{"compound": "low-density a-InGaZnO4 (ρ = 4.75 g/cm³)", "system": "O atom (neighbours Ga at 1.86 Å (which has 4 O), Ga at 1.87 Å (3 O), Ga at 1.94 Å (4 O); 3.0 Å from the defect) at an O vacancy (charge +1; the missing O was bonded to 1 Ga and 2 Zn; nearest metals Ga at 1.8 Å, Zn at 2.6 Å, Zn at 2.8 Å, In at 3.0 Å and Ga at 3.7 Å)", "method": "LAK on r2SCAN geometries", "remark": "a learned potential made the glass; this form is never the stable one in HSE06", "net s spin on the atom (in its PAW sphere) [electrons]": 0.005, "net p spin on the atom (in its PAW sphere) [electrons]": 0.059}